First-principles data

Formula  Space group  System  Theory  Density of states within about 0.4 eV of the Fermi level [states/eV per atom]
Hf2PdCu2  P4/mbm  Ni-on-Pd substitution (Ni_Pd), substitution level 1/6  OFR2  0.767